Simulation summary

[r²SCAN] ScNbNi2Sn2 in R3m (remark: signs depend on the cell's orientation): linear electrooptic coefficient r33 (electronic only) = -2.92 pm/V, linear electrooptic coefficient r22 (electronic only) = -0.04 pm/V, linear electrooptic coefficient r13 (electronic only) = 0.60 pm/V, linear electrooptic coefficient r51 (electronic only) = 0.65 pm/V
[r²SCAN] ZnSnAsP in I2₁2₁2₁ (remark: signs depend on the cell's orientation): linear electrooptic coefficient r63 (electronic only) = -3.89 pm/V, linear electrooptic coefficient r41 (electronic only) = -3.89 pm/V, linear electrooptic coefficient r52 (electronic only) = -3.90 pm/V
[r²SCAN] Ga₅P₃Se₂S in Pmm2 (remark: signs depend on the cell's orientation): linear electrooptic coefficient r51 (electronic only) = 2.35 pm/V, linear electrooptic coefficient r13 (electronic only) = 2.29 pm/V, linear electrooptic coefficient r23 (electronic only) = -2.47 pm/V, linear electrooptic coefficient r42 (electronic only) = -2.46 pm/V, linear electrooptic coefficient r33 (electronic only) = 0.39 pm/V
[r2SCAN and r2SCAN+rVV10] HgBeTe2 in P-4m2 (remark: signs depend on the cell's orientation): linear electrooptic coefficient r51 (electronic only) = 3.44 pm/V, linear electrooptic coefficient r13 (electronic only) = 3.59 pm/V
[r²SCAN] RbCO₂N₅ in Cc (remark: signs depend on the cell's orientation): linear electrooptic coefficient r11 (electronic only) = -1.23 pm/V, linear electrooptic coefficient r23 (electronic only) = 1.12 pm/V, linear electrooptic coefficient r31 (electronic only) = 0.96 pm/V, linear electrooptic coefficient r42 (electronic only) = 1.16 pm/V, linear electrooptic coefficient r21 (electronic only) = 0.82 pm/V, linear electrooptic coefficient r51 (electronic only) = -0.24 pm/V
[r²SCAN] ordered Cd₀.₂₅Zn₀.₇₅O in Pmn2₁ (remark: signs depend on the cell's orientation): linear electrooptic coefficient r33 (electronic only) = -7.46 pm/V, linear electrooptic coefficient r23 (electronic only) = 3.41 pm/V, linear electrooptic coefficient r13 (electronic only) = 3.39 pm/V, linear electrooptic coefficient r42 (electronic only) = 3.40 pm/V, linear electrooptic coefficient r51 (electronic only) = 3.39 pm/V
[r²SCAN] Pr₄O₄(PO₄)Cl in Pmn2₁ (remark: signs depend on the cell's orientation): linear electrooptic coefficient r42 (electronic only) = 0.02 pm/V, linear electrooptic coefficient r13 (electronic only) = -0.38 pm/V, linear electrooptic coefficient r33 (electronic only) = 0.26 pm/V, linear electrooptic coefficient r51 (electronic only) = -0.35 pm/V, linear electrooptic coefficient r23 (electronic only) = 0.02 pm/V
[r²SCAN] TaIrGe in F-43m (remark: signs depend on the cell's orientation): linear electrooptic coefficient r41 (electronic only) = -0.39 pm/V